Simulation summary

crystal, space group, case, theory, remark, formation energy [eV]
Sc2PBi, No. 160, "P_Bi[0] center, 28-atom cell, chemical potentials of the pure elements", DFT (PBEsol), -, -0.1
La2AlSi, No. 26, "Vac_Al[0] center, 32-atom cell, chemical potentials of the pure elements", HSE06 hybrid DFT, doubtful: it includes the strain energy of another functional's geometry, 1.9
V6AlSn, No. 200, "Va_Sn[0] center, 32-atom cell, chemical potentials of the pure elements", PET-MAD-S 1.6 (machine-learned potential), -, 3.5
Zr2Sn2S7Se, No. 6, "Vac_S[0] center (site 5 of 5), 24-atom cell, chemical potentials of the pure elements", r2SCAN+rVV10, doubtful: it includes the strain energy of another functional's geometry, 1.7
ScCu4Al, No. 216, "Sc_Cu[0] center, 24-atom cell, chemical potentials of the pure elements", PET-OMAD-S (machine-learned potential), -, 1.1
LaRuPd2Al4, No. 166, "Al_i[0] center, 32-atom cell, chemical potentials of the pure elements", DFT (PBEsol), -, 0.7
MgAg5Zn, No. 123, "Mg_i[0] center, 28-atom cell, chemical potentials of the pure elements", N12, -, -0.9
YZnRhGe2, No. 119, "Vac_Zn[0] center, 25-atom cell, chemical potentials of the pure elements", HSE06 hybrid DFT, doubtful: it includes the strain energy of another functional's geometry, 0.6
In3GaSe2S2, No. 6, "In_Ga[0] center (next to 1 In and 3 S), 32-atom cell, chemical potentials of the pure elements", r2SCAN+D3(BJ), -, -0.1
WPt9Cu2, P4/mmm, "neutral Cu-on-Pt antisite (site 3 of 4), 48-atom cell, from the pure elements", HSE06 hybrid DFT, doubtful: it includes the strain energy of another functional's geometry, 0.0
CaLa3Pt8, No. 160, "Vac_Pt[0] center (site 2 of 4), 48-atom cell, chemical potentials of the pure elements", DFT (PBEsol), -, 2.6
In3AlAs2Sb2, Pmm2, "neutral Al vacancy, 32-atom cell, from the pure elements", DFT (PBEsol), -, 2.5
CaPt3B, Pm, "neutral Ca vacancy, 30-atom cell, from the pure elements", PET-MAD-S 1.6 (machine-learned potential), -, 3.0
Ti4BiN2S, P-6m2, "neutral Ti vacancy (site 2 of 2), 32-atom cell, from the pure elements", r2SCAN meta-GGA, doubtful, 1.7
Sc2I3, No. 12, "Vac_I[0] center (site 1 of 3), Sc-rich case, periodic cell with 30 atoms", r2SCAN+D3(BJ)-ATM, -, 1.0
HfSnS2Te2, No. 164, "Sn_Hf[0] center, 24-atom cell, chemical potentials of the pure elements", PET-OMAD-S (machine-learned potential), doubtful: it includes the strain energy of another functional's geometry, 2.8
Pb7SnSe3Te5, P1, "neutral Se-on-Pb antisite (site 5 of 7), 32-atom cell, from the pure elements", vdW-DF-cx, doubtful: it includes the strain energy of another functional's geometry, 2.1
antimony telluride iodide (SbTeI), No. 12, "Sb_i[0] center, 36-atom cell, chemical potentials of the pure elements", vdW-DF3-opt1, doubtful: it includes the strain energy of another functional's geometry, 1.7
PtAgCuAl3, No. 25, "Vac_Al[0] center (site 1 of 3), 24-atom cell, chemical potentials of the pure elements", PET-OMAD-S (machine-learned potential), -, 2.6
Na4BaAs2, No. 166, "Vac_Na[0] center (11-fold site), 28-atom cell, chemical potentials of the pure elements", r2SCAN meta-GGA, -, 1.1
ZrWMo2S8, No. 187, "Vac_S[0] center (site 2 of 4), 36-atom cell, chemical potentials of the pure elements", DFT-LDA, doubtful: it includes the strain energy of another functional's geometry, 4.4
YPt2Zn, No. 123, "Zn_Y[0] center, 32-atom cell, chemical potentials of the pure elements", r2SCAN meta-GGA, -, 2.2
Cs2IrOCl5, No. 63, "Vac_Ir[0] center, 36-atom cell, chemical potentials of the pure elements", PET-OMat-S (machine-learned potential), -, 4.4
CaAuF4, No. 140, "Ca_Au[0] center, 24-atom cell, chemical potentials of the pure elements", PET-MAD-S 1.6 (machine-learned potential), -, -9.5